First-principles data

crystal, system, theory, remark, "E_sol vs. SrO (rock salt, consumed) and ZrO2 (monoclinic, released) [eV per Sr]", absolute change in vacuum-level offset upon doping [eV]
free-standing (-111) slab of monoclinic (P21/c) ZrO2 with 6 cation layers, "bare, doped with 1 Sr for Zr and 1 O vacancy per 44 Å² cell, dopants in the middle layers", r²SCAN on r²SCAN+rVV10 geometries, not checked against measurements, 1.479, 0.03